Co<sub>4</sub>Ge<sub>6</sub>Ti (I-42m), (100) surface plane, 9.1 Å slab by DFT (r2SCAN) → density of states within about 0.2 eV of the Fermi energy 0.407 states/eV per atom, electron spin polarization in an energy window around E<sub>F</sub> 8.87 %, largest local magnetic moment (spin contribution) 1.682 Bohr magnetons
Heusler Cu<sub>2</sub>GdIn by OFR2 → density of states within about 0.2 eV of the Fermi energy 0.362 states/eV per atom, ⟨v<sub>F</sub>⟩ 6.631 10⁵ m/s, electron spin polarization in an energy window around E<sub>F</sub> -15.20 %, largest local magnetic moment (spin contribution) 6.686 Bohr magnetons
Au<sub>2</sub>Gd<sub>2</sub>Sn (P4/mbm) by WC → density of states within about 0.2 eV of the Fermi energy 0.606 states/eV per atom, electron spin polarization in an energy window around E<sub>F</sub> -22.63 %, largest local magnetic moment (spin contribution) 6.945 Bohr magnetons
Nb6Mo5Mn (Immm), (001) surface, 6.7 Å film by hybrid DFT (HSE06) → density of states within about 0.2 eV of the Fermi energy 0.871 states/eV per atom
CoHfNiZr (Amm2), (110) surface plane, 5.0 Å slab by vdW-DF2 → density of states within about 0.2 eV of the Fermi energy 0.884 states/eV per atom
AuPt<sub>2</sub>Sr<sub>4</sub> (R-3m) by DFT (PBEsol) → density of states within about 0.2 eV of the Fermi energy 0.582 states/eV per atom
BiO<sub>2</sub>Sc<sub>2</sub> (I4/mmm), (101) surface plane, 10.5 Å slab by DFT-LDA (remark: doubtful) → density of states within about 0.2 eV of the Fermi energy 0.108 states/eV per atom
BaBi<sub>3</sub>Pt (Pmn2<sub>1</sub>), (010) surface plane, 6.5 Å slab by vdW-DF3-opt2 → density of states within about 0.2 eV of the Fermi energy 0.739 states/eV per atom
Sc4HfN4 (R-3m), (10-11) surface, 11.0 Å film by optB88-vdW → density of states within about 0.2 eV of the Fermi energy 0.506 states/eV per atom
SnTi<sub>3</sub>, slab model of the (110) surface, thickness ≈ 10 Å, Pb substituted for the outermost Sn by DFT (PBEsol) → density of states within about 0.2 eV of the Fermi energy 1.307 states/eV per atom, electron spin polarization in an energy window around E<sub>F</sub> 1.38 %, largest local magnetic moment (spin contribution) 0.685 Bohr magnetons
TiTa2 (I4/mmm) by r2SCAN+SOC → density of states within about 0.2 eV of the Fermi energy 1.761 states/eV per atom, ⟨v<sub>F</sub>⟩ 3.208 10⁵ m/s
PdTa<sub>2</sub> (Fmmm), (100) surface plane, 12.7 Å slab by rev-vdW-DF2 → density of states within about 0.2 eV of the Fermi energy 0.912 states/eV per atom
V4Ru4Ir5 (I4/m), (100) surface, 4.8 Å film by DFT (PBEsol) → density of states within about 0.2 eV of the Fermi energy 1.142 states/eV per atom, electron spin polarization in an energy window around E<sub>F</sub> 12.36 %, largest local magnetic moment (spin contribution) 0.595 Bohr magnetons
Pt5Al (Cmmm), (010) surface, 5.8 Å film by hybrid DFT (HSE06) → density of states within about 0.2 eV of the Fermi energy 0.457 states/eV per atom
Ca4PtAu, (101) film, about 12 Å thick ({111} on the underlying cubic axes), with Sr for the outermost Ca by DFT (PBEsol) → density of states within about 0.2 eV of the Fermi energy 0.327 states/eV per atom
Ge<sub>3</sub>NbTi<sub>4</sub> (I4/mcm), (101) surface plane, 6.8 Å slab by hybrid DFT (HSE06) → density of states within about 0.2 eV of the Fermi energy 0.535 states/eV per atom